Q: What does PBE0-D3(BJ) on r2SCAN+rVV10 geometries give for the reaction B-O + HCl → B-Cl + H-O of one molecule with one B-O bond in borosilicate glass with a 4:15 molar ratio of boron to silicon (model composition Si30B8O72) (lowest found in a search over such bonds) (remark: barely checked against measurements; the glass is a bond-switching model; probably about 0.2 eV too low, to judge by coupled cluster on molecules; the attacked bond doesn't fully break)?
A: The TS energy (relative to the isolated molecule and bare glass) is 0.47 eV.

Task: estimate the rev-vdW-DF2 on r2SCAN+rVV10 geometries result for the reaction Si-CH3 + CH3OH → Si-OCH3 + CH4 of one molecule with one Si-CH3 bond in amorphous SiC:H dielectric whose H atomic fraction is 42% (represented by Si40C44H60) (at one 1.87 Å bond picked for a low transition state, with the attacked Si bonded to 1 H and 3 C, and the leaving C to 3 H and 1 Si at angles of 107°, 112° and 114° to the bond) (remark: barely checked against measurements; the glass is a bond-switching model; probably about 0.2 eV too low, to judge by coupled cluster on molecules).
Answer: TS energy (relative to the isolated molecule and bare glass) 1.65 eV and E_TS − E(lowest state of the molecule beside the bond) 1.65 eV

Task: estimate the RPBE//r2SCAN+rVV10 result for the etch step (*O)SiF3 + Cl(g) → *O• + SiClF3(g) (Cl• breaking the last Si-O back bond, from the Si side; once the site has reacted with 1 HF) on α-quartz SiO2 (0001), 9.7 F/nm² (1.44 nm² cell) (remark: r2SCAN+rVV10 missed its lab check on barriers; semilocal DFT tends to lower or remove radicals' barriers; without the halogen atom's spin-orbit coupling).
Answer: E_TS relative to the separated reactants 1.23 eV

Q: What does r2SCAN on r2SCAN+rVV10 geometries give for the reaction P=O + H2 → P(H)-OH of one molecule with one P=O bond in phosphosilicate glass with one P to eight Si (modelled as Si32P4O74) (at one 1.45 Å bond picked for a low transition state, with the attacked P bonded to 4 O, and the double bond's O to 1 P) (remark: barely checked against measurements; the glass is a bond-switching model; other bonds change too; probably about 0.2 eV too low, to judge by coupled cluster on molecules; the highest of 2 saddles; a higher saddle may lie on the way)?
A: The TS energy (relative to the isolated molecule and bare glass) is 1.76 eV and the E_TS − E(lowest state of the molecule beside the bond) is 1.51 eV.

Task: estimate the r2SCAN+rVV10 result for the reaction Si-N + H2 → Si-H + H-N of one molecule with one Si-N bond in a-SiCN:H with 21 at.% H (modeled as Si46N32C26H28) (at one 1.94 Å bond picked for a low transition state, with the attacked Si bonded to 2 N and 2 C, and the leaving N to 3 Si at angles of 103° and 144° to the bond) (remark: barely checked against measurements; the glass is a bond-switching model; this glass's gap and easiest reactions may be those of defects; probably about 0.2 eV too low, to judge by coupled cluster on molecules).
Answer: TS energy (relative to the isolated molecule and bare glass) 1.16 eV and E_TS − E(lowest state of the molecule beside the bond) 0.75 eV

Q: What does PBE0-D3(BJ) on r2SCAN+rVV10 geometries give for the reaction Si-O + H2 → Si-H + H-O of one molecule with one Si-O bond in amorphous Al2SiO5 (at one 1.61 Å bond picked as typical, with the attacked Si bonded to 4 O, and the leaving O to 2 Si at an angle of 144° to the bond) (remark: barely checked against measurements; a learned potential made the glass; other bonds change too; probably about 0.2 eV too low, to judge by coupled cluster on molecules; the search is unsure in glasses with a metal)?
A: The TS energy (relative to the isolated molecule and bare glass) is 2.63 eV and the E_TS − E(lowest state of the molecule beside the bond) is 2.79 eV.

Task: estimate the r2SCAN on r2SCAN+rVV10 geometries result for the reaction Ti-O + H2S → Ti-SH + H-O of one molecule with one Ti-O bond in amorphous TiO2 (lowest found in a search over such bonds) (remark: barely checked against measurements; a learned potential made the glass; probably about 0.2 eV too low, to judge by coupled cluster on molecules; the search is unsure in glasses with a metal; the molecule may have easier ways to react; the attacked bond doesn't fully break; includes a lasting rearrangement of the glass).
Answer: TS energy (relative to the isolated molecule and bare glass) 1.19 eV

Task: estimate the r2SCAN+rVV10 result for the reaction Si-O + H2S → Si-SH + H-O of one molecule with one Si-O bond in bridged organosilica glass (SiCOH) with 25% CH2 and 75% O bridges (simulated as Si32C16O48H32) (lowest found in a search over such bonds) (remark: barely checked against measurements; the glass is a bond-switching model; probably about 0.2 eV too low, to judge by coupled cluster on molecules).
Answer: TS energy (relative to the isolated molecule and bare glass) 1.43 eV